Calculated properties

cubic Nb₃Sb₂Te₅ [I4̄3m], As dopant on a Te site (As_Te), Wyckoff 8c, x = 0.34, y = 0.34, z = 0.34 by r2SCAN with HSE06 band edges => transition level above valence band (0/-1) 0.05 eV, transition level below conduction band (0/-1) 1.20 eV
orthorhombic InBa₂SbSe₅ [Cmc2₁], antisite In on the Sb sublattice (In_Sb) by r2SCAN+rVV10 with HSE06 band edges (remark: further charges may be stable; By its imaginary polar vibration the perfect crystal would distort at 0 K, and these numbers are for the undistorted form) => transition level above valence band (0/-2) 1.36 eV, transition level below conduction band (0/-2) 0.12 eV
CdSbS2Cl [Pnma], Sb on Cd's site by DFT-HSE06 => transition level above valence band (+3/+1) 0.43 eV, transition level below conduction band (+3/+1) 1.98 eV
trigonal Bi₂Ge₂Se₅ [P3̄m1], Bi vacancy (V_Bi) by r2SCAN+rVV10 with HSE06 band edges (remark: By its imaginary polar vibration the perfect crystal would distort at 0 K, and these numbers are for the undistorted form) => transition level above valence band (0/-1) 0.00 eV, transition level below conduction band (0/-1) 0.79 eV, transition level above valence band (-1/-2) 0.00 eV, transition level below conduction band (-1/-2) 0.78 eV, transition level above valence band (-2/-3) 0.01 eV, transition level below conduction band (-2/-3) 0.78 eV